First-principles data

According to PBEsol, Mg5VRh6 (Cmmm, No. 65) has an energy of formation of -0.46 eV/atom. At the r²SCAN+SOC level, TaNbW2 (Fm-3m) shows an energy of formation of -0.06 eV/atom. At the WC level, ZnTaNbN4 (Imma, No. 74) shows an energy of formation of -0.83 eV/atom. At the HSE06+D3(BJ) level, W3ReSe4Te4 (Imm2) shows an energy of formation of -0.29 eV/atom. At the r²SCAN level, CoSn4 (I4_1/acd, No. 142) shows an energy of formation of 0.07 eV/atom. According to PBEsol, BaAu2Sn2 (P4/nmm, No. 129) has an energy of formation of -0.65 eV/atom. At the r²SCAN level, Ga2GeO5 (Pnnm) shows an energy of formation of -1.97 eV/atom. According to PBEsol, Sc4ZrTi3Co8 (Pm-3m) has an energy of formation of -0.36 eV/atom. According to HSE06, HfSb2 (I4/mcm, No. 140) (remark: doubtful: it includes the strain energy of another functional's geometry) has an energy of formation of -0.51 eV/atom. At the PET-MAD-S 1.6 (machine-learned potential) level, PbCd3SeS3 (Cm, No. 8) shows an energy of formation of -0.71 eV/atom. According to PBEsol, Sr2PdAg (Fm-3m, No. 225) has an energy of formation of -0.36 eV/atom. According to vdW-DF-C09, AuSnBi (F-43m, No. 216) has an energy of formation of 0.00 eV/atom. According to MS0, a sheet of Mo2ReS4Se2 (Cm) (1 layer) (remark: doubtful: it includes the strain energy of another functional's geometry) has an energy of formation of -0.54 eV/atom. According to HSE06, Ba8SbAs3H4 (I4mm, No. 107) has an energy of formation of -1.01 eV/atom. At the PBEsol level, KPtO6I (P312, No. 149) shows an energy of formation of -0.83 eV/atom. At the PBEsol level, Cd2AlIn3O8 (R-3m) shows an energy of formation of -1.73 eV/atom.